Computed values

| Crystal | System | Theory | Remark | Result |
|---|---|---|---|---|
| W(110) (clean surface) | tetrakis(ethylmethylamido)hafnium adsorbed on a full inhibitor layer of pyridine (bound by pyridine → C5H4N* + ½ H2; 4.7 per nm²), less one molecule per cell,, A = 1.48 nm² per cell | transition-state theory on rev-vdW-DF2//r2SCAN+rVV10 | not checked against measurements; with estimated vibrations | Arrhenius E_des for intact molecular desorption at 250 °C 0.82 eV; log10[k_des,mol (s⁻¹)] at 150 °C 10.6; log10[k_des,mol (s⁻¹)] at 250 °C 12.5 |
| methyl-terminated amorphous SiO₂ with residual OH (2.8 Si-CH₃ and 1.4 OH per nm²), a model of SiOCH | dicarbonyl(cyclopentadienyl)(ethyl)ruthenium adsorbed, A = 1.45 nm² per cell | transition-state theory on optB88-vdW//r2SCAN+rVV10 | not checked against measurements; one patch of a glass that a learned potential made; the slab may have a lower form | Arrhenius E_des for intact molecular desorption at 250 °C 0.87 eV; log10[k_des,mol (s⁻¹)] at 150 °C 8.0; log10[k_des,mol (s⁻¹)] at 250 °C 10.0; log10[k_des,mol (s⁻¹)] at 350 °C 11.3; log10[k_des,mol (s⁻¹)] at 450 °C 12.2 |
| NH₂/NH-terminated amorphous Si₃N₄ (4.3 NH₂/nm², 4.3 NH/nm²) | 1-octanethiol adsorbed, A = 2.33 nm² per cell | transition-state theory on HSE06-D3(BJ)//r2SCAN+rVV10 | not checked against measurements; one patch of a glass that a learned potential made; the slab has a lower form | Arrhenius E_des for intact molecular desorption at 250 °C 1.10 eV; log10[k_des,mol (s⁻¹)] at 150 °C 6.1; log10[k_des,mol (s⁻¹)] at 250 °C 8.7; log10[k_des,mol (s⁻¹)] at 350 °C 10.4; log10[k_des,mol (s⁻¹)] at 450 °C 11.6 |
| Ru(0001) (clean surface) | bis(ethylcyclopentadienyl)ruthenium adsorbed on a full inhibitor layer of butylamine (bound by BuNH2 → C4H10N* + ½ H2; 2.5 per nm²), A = 1.57 nm² per cell | transition-state theory on rev-vdW-DF2//r2SCAN+rVV10 | not checked against measurements; with estimated vibrations | Arrhenius E_des for intact molecular desorption at 250 °C 0.64 eV; log10[k_des,mol (s⁻¹)] at 150 °C 10.6; log10[k_des,mol (s⁻¹)] at 250 °C 12.0; log10[k_des,mol (s⁻¹)] at 350 °C 13.0 |
| amorphous HfO₂ surface with an OH density of 6.7 nm⁻² | MoCl5 adsorbed on a full inhibitor layer of (dimethylamino)trimethylsilane (bound by SiMe3(NMe2) + H* → SiC3H9* + C2H7N; 2.5 per nm²), A = 1.19 nm² per cell | transition-state theory on HSE06-D3(BJ)//r2SCAN+rVV10 | not checked against measurements; one patch of a glass that a learned potential made; with estimated vibrations | Arrhenius E_des for intact molecular desorption at 400 °C 0.80 eV; log10[k_des,mol (s⁻¹)] at 250 °C 8.8; log10[k_des,mol (s⁻¹)] at 400 °C 10.6; log10[k_des,mol (s⁻¹)] at 550 °C 11.7 |
| amorphous Al₂O₃ surface with an OH density of 7.2 nm⁻² | bis(dimethylamino)dimethylsilane adsorbed, A = 1.11 nm² per cell | transition-state theory on r2SCAN+rVV10 | not checked against measurements; one patch of a glass that a learned potential made; the slab has a lower form | Arrhenius E_des for intact molecular desorption at 250 °C 1.26 eV; log10 of the pre-exponential factor for molecular desorption in s⁻¹ at 250 °C 21.1; log10[k_des,mol (s⁻¹)] at 150 °C 6.0; log10[k_des,mol (s⁻¹)] at 250 °C 8.9; log10[k_des,mol (s⁻¹)] at 350 °C 10.8; log10[k_des,mol (s⁻¹)] at 450 °C 12.2 |
| clean TiN (100) facet | MoO2Cl2 adsorbed on a full inhibitor layer of bis(dimethylamino)dimethylsilane (bound by SiMe2(NMe2)2 → SiC4H12N* + C2H6N*; 1.1 per nm²), A = 1.78 nm² per cell | transition-state theory on rev-vdW-DF2//r2SCAN+rVV10 | not checked against measurements; with estimated vibrations | Arrhenius E_des for intact molecular desorption at 400 °C 3.32 eV; log10[k_des,mol (s⁻¹)] at 250 °C -12.9; log10[k_des,mol (s⁻¹)] at 400 °C -5.8; log10[k_des,mol (s⁻¹)] at 550 °C -1.2 |
| bare Cu(111) | HfCl4 adsorbed on a full inhibitor layer of iodoethane (bound by EtI → C2H5* + I*; 2.7 per nm²), less one molecule per cell,, 1.48 nm² cell | transition-state theory on r2SCAN+rVV10 | not checked against measurements; with estimated vibrations | Arrhenius E_des for intact molecular desorption at 250 °C 1.31 eV; log10 of the pre-exponential factor for molecular desorption in s⁻¹ at 250 °C 16.8; log10[k_des,mol (s⁻¹)] at 150 °C 1.2; log10[k_des,mol (s⁻¹)] at 250 °C 4.2; log10[k_des,mol (s⁻¹)] at 350 °C 6.3 |
| Mo(110) (clean surface) | tricarbonyl(trimethylenemethane)ruthenium adsorbed on a full inhibitor layer of bis(dimethylamino)dimethylsilane (bound by SiMe2(NMe2)2 → SiC6H17N2* + ½ H2; 2.0 per nm²), less one molecule per cell,, A = 1.54 nm² per cell | transition-state theory on optB88-vdW//r2SCAN+rVV10 | not checked against measurements; the adsorbed molecule has taken so much charge that it has all but reacted; the inhibitors move aside, over an unknown barrier; with estimated vibrations | Arrhenius E_des for intact molecular desorption at 250 °C 4.82 eV; log10[k_des,mol (s⁻¹)] at 150 °C -37.6; log10[k_des,mol (s⁻¹)] at 250 °C -26.6; log10[k_des,mol (s⁻¹)] at 350 °C -19.2 |